Calculated properties

[PBE] hcp metallic silver [P6_3/mmc], biaxially strained by +1% in the (0001) plane: basal-plane ρλ = 8.519 10⁻¹⁶ Ω m², ρλ along the c-axis = 8.936 10⁻¹⁶ Ω m², average in-plane stress (σxx + σyy)/2 (tensile > 0) = 1.571 GPa
[r2SCAN] tetragonal MoTa [P4/nmm]: basal-plane ρλ = 7.002 10⁻¹⁶ Ω m², ρλ along the c-axis = 8.334 10⁻¹⁶ Ω m²
[WC] Li [Im-3m], -4.5% biaxial strain in the (001) plane, other dimensions held: basal-plane ρλ = 8.803 10⁻¹⁶ Ω m², ρλ along the c-axis = 8.845 10⁻¹⁶ Ω m², energy relative to the unstrained structure = 6.907 meV/atom, average in-plane stress (σxx + σyy)/2 (tensile > 0) = -1.469 GPa
[r2SCAN] α-diplatinum silicide, under biaxial strain of +3% in the (001) plane, other dimensions fixed: basal-plane ρλ = 17.05 10⁻¹⁶ Ω m², ρλ along the c-axis = 6.657 10⁻¹⁶ Ω m², energy relative to the unstrained structure = 43.39 meV/atom, average in-plane stress (σxx + σyy)/2 (tensile > 0) = 13.74 GPa
[r2SCAN] AlB2-type lutetium diboride: basal-plane ρλ = 10.30 10⁻¹⁶ Ω m², ρλ along the c-axis = 12.40 10⁻¹⁶ Ω m², Poisson's ratio (Voigt–Reuss–Hill average) = 0.124, longitudinal acoustic velocity (polycrystalline average) = 6.601 km s⁻¹, S-wave velocity of the polycrystalline material = 4.325 km s⁻¹, elastic-constant Debye temperature TD = 632.1 K
[PW91] α-Ti [P63/mmc], -1.5% biaxial strain in the (0001) plane: basal-plane ρλ = 13.40 10⁻¹⁶ Ω m², ρλ along the c-axis = 9.821 10⁻¹⁶ Ω m², energy relative to the unstrained structure = 5.614 meV/atom, average in-plane stress (σxx + σyy)/2 (tensile > 0) = -3.006 GPa
[r2SCAN] tetragonal WTaGe4 [P4/mmm]: basal-plane ρλ = 15.86 10⁻¹⁶ Ω m², ρλ along the c-axis = 44.06 10⁻¹⁶ Ω m², Poisson's ratio (Voigt–Reuss–Hill average) = 0.180, longitudinal acoustic velocity (polycrystalline average) = 5.610 km s⁻¹, S-wave velocity of the polycrystalline material = 3.505 km s⁻¹, elastic-constant Debye temperature TD = 460.6 K
[r2SCAN] rock-salt tantalum(IV) carbide [Fm-3m], biaxially strained by +1.6% in the (001) plane: basal-plane ρλ = 7.162 10⁻¹⁶ Ω m², ρλ along the c-axis = 7.013 10⁻¹⁶ Ω m², energy relative to the unstrained structure = 13.40 meV/atom, average in-plane stress (σxx + σyy)/2 (tensile > 0) = 11.85 GPa
[PBE] bcc elemental tantalum, biaxially strained by +0.5% in the (001) plane: basal-plane ρλ = 4.356 10⁻¹⁶ Ω m², ρλ along the c-axis = 4.238 10⁻¹⁶ Ω m², energy relative to the unstrained structure = 0.523 meV/atom, average in-plane stress (σxx + σyy)/2 (tensile > 0) = 1.023 GPa
[PBEsol] trigonal TiNbCN [P3m1], at the lattice parameters of NbMoCN: basal-plane ρλ = 7.932 10⁻¹⁶ Ω m², ρλ along the c-axis = 16.35 10⁻¹⁶ Ω m²
[PBEsol] tetragonal RbSe2 [I4/mmm]: basal-plane ρλ = 35.76 10⁻¹⁶ Ω m², ρλ along the c-axis = 10.61 10⁻¹⁶ Ω m²
[PBE] bct elemental tin [I4/mmm]: basal-plane ρλ = 6.066 10⁻¹⁶ Ω m², ρλ along the c-axis = 6.775 10⁻¹⁶ Ω m²
[r2SCAN] beta-brass (ZnCu) [Pm-3m], biaxially strained by -2% in the (111) plane: basal-plane ρλ = 6.973 10⁻¹⁶ Ω m², ρλ along the c-axis = 7.056 10⁻¹⁶ Ω m²
[PBEsol] Pt [Fm-3m], +2.4% biaxial strain in the (001) plane, other dimensions held: basal-plane ρλ = 3.636 10⁻¹⁶ Ω m², ρλ along the c-axis = 3.544 10⁻¹⁶ Ω m², energy relative to the unstrained structure = 30.92 meV/atom, average in-plane stress (σxx + σyy)/2 (tensile > 0) = 12.66 GPa
[PBEsol] trigonal Ti2TaC2N [P-3m1]: basal-plane ρλ = 8.193 10⁻¹⁶ Ω m², ρλ along the c-axis = 9.084 10⁻¹⁶ Ω m², Poisson's ratio (Voigt–Reuss–Hill average) = 0.211, longitudinal acoustic velocity (polycrystalline average) = 8.231 km s⁻¹, S-wave velocity of the polycrystalline material = 4.979 km s⁻¹, elastic-constant Debye temperature TD = 758.7 K
[PBEsol] hexagonal ordered W0.5Mo0.5N [P-6m2]: basal-plane ρλ = 5.964 10⁻¹⁶ Ω m², ρλ along the c-axis = 4.698 10⁻¹⁶ Ω m²
[PBE] body-centered cubic elemental rubidium, under biaxial strain of +2.4% in the (111) plane, other dimensions fixed: basal-plane ρλ = 25.66 10⁻¹⁶ Ω m², ρλ along the c-axis = 25.75 10⁻¹⁶ Ω m²
[PBE] Pd [Fm-3m], +2.4% uniaxial strain along [001]: basal-plane ρλ = 4.296 10⁻¹⁶ Ω m², ρλ along the c-axis = 4.288 10⁻¹⁶ Ω m², energy relative to the unstrained structure = 2.260 meV/atom, σ_uniaxial (tensile > 0) = 2.011 GPa
[PBEsol] hcp rhenium [P6_3/mmc], under biaxial strain of +2.4% in the (0001) plane, other dimensions fixed: basal-plane ρλ = 6.920 10⁻¹⁶ Ω m², ρλ along the c-axis = 4.694 10⁻¹⁶ Ω m², energy relative to the unstrained structure = 45.41 meV/atom, average in-plane stress (σxx + σyy)/2 (tensile > 0) = 19.33 GPa
[PBEsol] fluorite-type niobium dihydride [Fm-3m], -1.2% [001] uniaxial strain: basal-plane ρλ = 7.810 10⁻¹⁶ Ω m², ρλ along the c-axis = 8.399 10⁻¹⁶ Ω m², energy relative to the unstrained structure = 0.666 meV/atom, σ_uniaxial (tensile > 0) = -2.322 GPa
[PBEsol] trigonal HfZr2N3 [P-3m1]: basal-plane ρλ = 6.939 10⁻¹⁶ Ω m², ρλ along the c-axis = 7.763 10⁻¹⁶ Ω m², Poisson's ratio (Voigt–Reuss–Hill average) = 0.249, longitudinal acoustic velocity (polycrystalline average) = 7.180 km s⁻¹, S-wave velocity of the polycrystalline material = 4.150 km s⁻¹, elastic-constant Debye temperature TD = 604.8 K
[LDA] Au [Fm-3m], +2% biaxial strain in the (001) plane: basal-plane ρλ = 8.319 10⁻¹⁶ Ω m², ρλ along the c-axis = 8.496 10⁻¹⁶ Ω m²
[PBEsol] hexagonal Cu2La [P6/mmm], +1.6% [0001] uniaxial strain: basal-plane ρλ = 9.616 10⁻¹⁶ Ω m², ρλ along the c-axis = 15.49 10⁻¹⁶ Ω m², energy relative to the unstrained structure = 0.948 meV/atom, σ_uniaxial (tensile > 0) = 0.755 GPa
[RPBE] hexagonal CuAl [P-6m2]: basal-plane ρλ = 12.80 10⁻¹⁶ Ω m², ρλ along the c-axis = 12.15 10⁻¹⁶ Ω m²